{"compound": "benzaldehyde adsorbed on Si0.5Ge0.5(100)-(2×1), with one H on each dimer atom", "system": "coverage 0.82 per nm², reacted: C7H7O (with H from the surface, on Si)", "method": "HSE06-D3//r2SCAN+rVV10", "remark": "not checked against measurements; one random arrangement of the alloy; other products may be lower", "reactive adsorption energy from the gas (negative if exothermic) [eV]": -1.89}
{"compound": "GaMe3 adsorbed on fluorinated rutile TiO2(110), with 5.2 terminal F and 5.2 bridging F per nm²", "system": "coverage 0.87 per nm², reacted: split into GaCH3 (on F and O) and C2H6 (unbound), 2 Ga-C bonds opened and 1 C-C bond formed", "method": "RPBE-D3//r2SCAN+rVV10", "remark": "not checked against measurements; depends on the slab's thickness; the surface is metastable, as it has a lower form; other products may be lower", "reactive adsorption energy from the gas (negative if exothermic) [eV]": -2.81}
{"compound": "AlCl3 adsorbed on bare Ta(110)", "system": "coverage 0.81 per nm², reacted: split into Al (on Ta) and 3 × Cl (on Ta), 3 Al-Cl bonds opened", "method": "r2SCAN+rVV10", "remark": "this method missed its lab check; counts from the monomer, though the vapour can be largely dimers", "reactive adsorption energy from the gas (negative if exothermic) [eV]": -5.09}
{"compound": "atomic H adsorbed on α-cristobalite SiO2(101) with 2.4 OSiMe3 and 2.4 OH per nm²", "system": "coverage 0.61 per nm², reacted: CH4 (with CH3 from the surface, unbound)", "method": "HSE06-D3//r2SCAN+rVV10", "remark": "not checked against measurements; one of several forms of this termination; other products may be lower", "reactive adsorption energy from the gas (negative if exothermic) [eV]": -1.08}
{"compound": "SiH3Cl adsorbed on hydroxylated monoclinic HfO2(-111), with 2.3 terminal OH and 2.3 bridging OH per nm²", "system": "coverage 0.76 per nm², reacted: split into SiH3 (on Hf and O) and Cl (on Hf), 1 Si-Cl bond opened", "method": "rev-vdW-DF2//r2SCAN+rVV10", "remark": "not checked against measurements; other products may be lower", "reactive adsorption energy from the gas (negative if exothermic) [eV]": -1.47}
{"compound": "AlCl3 + clean bixbyite Y2O3(111) system", "system": "coverage 0.52 per nm², reacted: split into AlCl2 (on O and Y) and Cl (on Y), 1 Al-Cl bond opened", "method": "ωB97M-V//r2SCAN+rVV10", "remark": "not checked against measurements; counts from the monomer, though the vapour can be largely dimers; other products may be lower", "reactive adsorption energy from the gas (negative if exothermic) [eV]": -4.64}
{"compound": "TaCl5 adsorbed on bare Mo(110)", "system": "coverage 0.89 per nm², reacted: split into TaCl3 (on Mo) and 2 × Cl (on Mo), 2 Ta-Cl bonds opened", "method": "rev-vdW-DF2", "remark": "the same calculation in r2SCAN+rVV10 missed its lab check; other products may be lower", "reactive adsorption energy from the gas (negative if exothermic) [eV]": -4.93}
{"compound": "SiMe3F adsorbed on bare Si(100), with buckled dimers (p(2×2))", "system": "coverage 0.85 per nm², reacted: split into SiC3H9 (on Si) and F (on Si), 1 Si-F bond opened", "method": "rev-vdW-DF2//r2SCAN+rVV10", "remark": "the same calculation in r2SCAN+rVV10 missed its lab check; other products may be lower", "reactive adsorption energy from the gas (negative if exothermic) [eV]": -1.93}
{"compound": "SiCl4 on the rutile SnO2 (110) surface, bare", "system": "coverage 0.78 per nm², reacted: split into SiCl3 (on O and Sn) and Cl (on Sn), 1 Si-Cl bond opened", "method": "HSE06-D3//r2SCAN+rVV10", "remark": "not checked against measurements; depends on the slab's thickness; other products may be lower", "reactive adsorption energy from the gas (negative if exothermic) [eV]": -3.07}
{"compound": "SiH4 adsorbate on a bare m-ZrO2(-111) slab", "system": "coverage 0.75 per nm², reacted: split into SiH3 (on O) and H (on Zr), 1 Si-H bond opened", "method": "ωB97M-V//r2SCAN+rVV10", "remark": "not checked against measurements; other products may be lower", "reactive adsorption energy from the gas (negative if exothermic) [eV]": -0.95}
{"compound": "HO2 on clean Cu(111)", "system": "coverage 1.14 per nm², reacted: split into OH (on Cu) and O (on Cu), 1 O-O bond opened", "method": "rev-vdW-DF2", "remark": "the same calculation in r2SCAN+rVV10 missed its lab check; other products may be lower", "reactive adsorption energy from the gas (negative if exothermic) [eV]": -4.27}
{"compound": "PCl3 adsorbed on bare Ir(111)", "system": "coverage 0.98 per nm², reacted: split into PCl (on Ir) and 2 × Cl (on Ir), 2 P-Cl bonds opened", "method": "rev-vdW-DF2", "remark": "the same calculation in r2SCAN+rVV10 missed its lab check; other products may be lower", "reactive adsorption energy from the gas (negative if exothermic) [eV]": -3.67}